First-principles data

According to HSE06@PBE, a neutral S-on-Sn antisite (next to 3 S and 3 Se) in a sheet of Sn2PtS3Se3 (27-atom cell) (remark: doubtful) has an ionization energy of 6.15 eV. According to LDA, a neutral V(Ti) center in O3 Sr1 Ti1 in R3m, rhombohedral (simulation box of 35 atoms) (remark: doubtful) has a net spin moment of the cell of 3.999 μB. According to rSCAN, the Ru2 Ta1 V1 (110) surface in P4/mmm, tetragonal (10.3-Å-thick slab) (remark: doubtful: it includes the strain energy of another functional's geometry) has a surface energy of 2.74 J/m2. At the PBE level, zircon-type ScAsO4 in I41/amd shows a formation energy of -2.23 eV/atom.